Simulation summary

amorphous InGaZnO₄ quenched at 3 K/ps, Zn atom (bonded to 4 O at 1.94 to 1.99 Å), pristine structure from quench run 2 by r²SCAN with semicore states (remark: such values missed their lab check; a learned potential made the glass) -> C_Q (e²qQ/h) of ⁶⁷Zn 20.6 MHz